Formula; Case; Theory; Remark; Result
an O vacancy with added N near the interface of amorphous HfO2 on amorphous In3GaZn2O8; 0.0 Å into the amorphous HfO2 from interface 2; HSE06; "one site in one model; the glass itself may hold the carrier; includes a wider rearrangement of the stack; this method missed its lab check"; "transition level above valence band of amorphous In3GaZn2O8 (+3/+2) 1.43 eV; transition level above valence band of amorphous In3GaZn2O8 (+2/-1) 2.07 eV"
missing In atom with 3 H atoms added, near the boundary of amorphous Al2O3 on amorphous In3GaZn2O8; 2.3 Å into the a-In3GaZn2O8 from interface 1; r²SCAN; "one site in one model; the glass itself may hold the carrier; the same calculation in HSE06 missed its lab check"; "transition level above valence band of amorphous In3GaZn2O8 (+3/+2) 0.00 eV; transition level above valence band of amorphous In3GaZn2O8 (+2/0) 0.22 eV"